Crystal; System; Method; Effective CN of Ce; Mean bond length of cerium atoms [Å]; Effective CN of Hf; Mean bond length of hafnium atoms [Å]; Effective CN of O; Mean bond length of oxygen atoms [Å]
polar orthorhombic (Pca21) HfO2 with Ce on 12.5% of the cation sites; clamped to the polar phase's (111) plane at 0% biaxial strain, in its own lowest orientation, one quasi-random Hf28Ce4O64 cell; r2SCAN+rVV10; 6.7; 2.268; 6.8; 2.136; 3.4; 2.147